First-principles data

| Compound | Symmetry | Case | experimental value | Functional | Result |
|---|---|---|---|---|---|
| triclinic F4 Ti1 | P-1, No. 2 | - | F4 Ti1 (Pnma): formation enthalpy = -393.6 kcal/mol (298 K) | r2SCAN+rVV10 | ΔH_f -3.62 eV atom⁻¹ |
| tetragonal Au3 Ga1 Sn2 | I4/mmm, No. 139 | - | - | DFT-r2SCAN | ΔH_f -0.07 eV atom⁻¹ |
| cubic Mg7 Sb1 | Fm-3m, No. 225 | 121Sb Mössbauer spectrum | - | DFT-r2SCAN | Sb IS vs. InSb -0.60 mm/s; Sb quadrupole coupling constant 0.00 mm/s |
| hexagonal Hf1 Pt1 Rh1 | P6_3/mmc, No. 194 | - | - | DFT-r2SCAN | volume per atom 16.3 Å³/atom |
| orthorhombic Cu1 Mg2 Pt1 | Pmmm, No. 47 | - | - | DFT-r2SCAN | zz component of the Mg electric-field-gradient tensor in its principal axis system 0.22 ×10²¹ V/m²; EFG asymmetry parameter η at the Mg site 0.67; magnitude of the Mg quadrupole coupling constant 1.04 MHz; highest pure quadrupole resonance frequency of magnesium 0.291 MHz; zz component of the Cu electric-field-gradient tensor in its principal axis system -1.37 ×10²¹ V/m²; EFG asymmetry parameter η at the Cu site 0.14 |
| monoclinic As4 Hf1 Sr2 Y1 | P2/m, No. 10 | - | - | r2SCAN+rVV10 | density of states at the Fermi level with spin-orbit coupling 0.34 per eV per atom |
| triclinic Ba10 Cu15 O32 Y5 | P-1, No. 2 | - | - | r2SCAN+U | net magnetization 0.00 μ_B/atom |
| monoclinic Cl6 K1 Mn1 Pb1 | C2/c, No. 15 | - | - | r2SCAN+U+rVV10 | average spin moment per Mn atom including induced moments 4 μB |
| cubic Ba2 In1 O6 Sn1 | Fm-3m, No. 225 | - | - | DFT-r2SCAN | zz component of the Ba electric-field-gradient tensor in its principal axis system 0.00 ×10²¹ V/m²; zz component of the In electric-field-gradient tensor in its principal axis system 0.00 ×10²¹ V/m²; zz component of the Sn electric-field-gradient tensor in its principal axis system 0.00 ×10²¹ V/m²; zz component of the O electric-field-gradient tensor in its principal axis system 6.75 ×10²¹ V/m²; EFG asymmetry parameter η at the O site 0.00; magnitude of the O quadrupole coupling constant 4.18 MHz |
| MgNb2Ir2 | P4/mbm | - | - | DFT-r2SCAN | ΔH_f -0.46 eV atom⁻¹ |
| Ag2PuF6 | Immm | - | - | r2SCAN+U | theoretical bandgap 1.06 eV |
| monoclinic O4 Pd1 S1 | Cc, No. 9 | - | - | DFT-r2SCAN | r2SCAN gap without SOC 1.31 eV |
| Zr4IrGa | P4/mcc | - | - | DFT-r2SCAN | Zr 4d partial density of states at the Fermi level per eV per Zr atom 1.23; Ir 5d partial density of states at the Fermi level per eV per Ir atom 0.42; Ga 4s partial density of states at the Fermi level per eV per Ga atom 0.028; Ga 4p partial density of states at the Fermi level per eV per Ga atom 0.47 |
| monoclinic Al3 Mo2 Ti4 | C2/m, No. 12 | - | - | DFT-r2SCAN | B_0 141 GPa |
| trigonal H8 Mg2 Mn1 Sr1 | P-3m1, No. 164 | - | - | DFT-HSE06 | theoretical bandgap 2.46 eV |
| tetragonal ADA (NH6AsO4) | - | - | - | DFT-r2SCAN | magnitude of the As quadrupole coupling constant 7.46 MHz; highest pure quadrupole resonance frequency of arsenic 3.73 MHz; zz component of the O electric-field-gradient tensor in its principal axis system 12.7 ×10²¹ V/m²; EFG asymmetry parameter η at the O site 0.47; magnitude of the O quadrupole coupling constant 7.87 MHz; highest pure quadrupole resonance frequency of oxygen 2.27 MHz |